| crystal | space group | case | functional | remark | result |
|---|---|---|---|---|---|
| Nb3Se4 | P63/m, no. 176 | - | SOGGA | - | density of states within about 0.4 eV of the Fermi level 0.407 states/eV per atom |
| Hf2VSnS8 | P2/m, no. 10 | neutral vacant S site (next to 1 Hf and 2 V), 36-atom cell | rVV10 | doubtful: the moment doesn't fit the electron count, so bands are partly filled on this k-mesh | density of states within about 0.4 eV of the Fermi level 0.268 states/eV per atom; spin polarisation near the Fermi level 53.74 %; net spin moment of the cell 4.717 μB; largest spin moment on one atom 1.639 μB |